Computed values

One impact of a neutral 50 eV Ar atom on Cl-terminated Si(100)-(2×1) (one Cl per dimer atom) (incident along the normal, aimed at a point 0.1 Å from the highest atom, which is Cl, on a line that passes 0.10 Å from Cl 1.9 Å above the top and 0.67 Å from Si at the top, slab at 0 K, at the moment of the greatest force on the projectile) was studied in r2SCAN+rVV10 on r2SCAN geometries (remark: not checked against measurements; one trajectory, not a mean), where its E$_{pot}$ − E$_{pot}$(slab at rest, projectile at ∞) equals 26.39 eV. Within PBEsol on r2SCAN geometries, one impact of a neutral 14.3 eV Xe atom on adsorbate-free Pt(111) (incident at 45° from the normal, on a line that passes 0.89 Å from Pt at the top and 1.11 Å from Pt at the top, slab at 0 K, at the moment of the greatest force on the projectile) (remark: not checked against measurements; one trajectory, not a mean) is found to have an E$_{pot}$ − E$_{pot}$(slab at rest, projectile at ∞) of 6.18 eV. Within RPBE on r2SCAN geometries, one impact of a neutral 8 eV He atom on adsorbate-free W(100) (incident along the normal, on a line that passes 1.18 Å from W at the top and 1.37 Å from W 1.5 Å below the top, slab at 0 K, at the moment of the greatest force on the projectile) (remark: not checked against measurements; one trajectory, not a mean) is found to have an E$_{pot}$ − E$_{pot}$(slab at rest, projectile at ∞) of 7.01 eV. Within RPBE on r2SCAN geometries, one impact of a neutral 25 eV Cl atom on bare monoclinic HfO$_{2}$($\bar{1}$11) slab (incident along the normal, on a line that passes 0.80 Å from O 1.2 Å below the top and 1.59 Å from Hf 1.2 Å below the top, slab at 0 K, at the moment of the greatest force on the projectile) (remark: not checked against measurements; one trajectory, not a mean) is found to have an E$_{pot}$ − E$_{pot}$(slab at rest, projectile at ∞) of 13.47 eV.